DFT results

Calculations on the reaction MoO2(acac)2* → MoO(acac)2* + O* on Mo(110) precovered with 4.6 NH per nm² (1.75 nm² cell, acac: acetylacetonate) with optB88-vdW//rev-vdW-DF2 (remark: the same calculation in rev-vdW-DF2 missed its lab check on clean surfaces' barriers; the barrier may be too high, as the path starts above the reactants' lowest state; the layer rearranges into a higher form than its reference, and a lower one may exist; it binds differently on the clean surface) yield an energy of the transition state less that on the clean surface, both relative to the gas of 0.80 eV.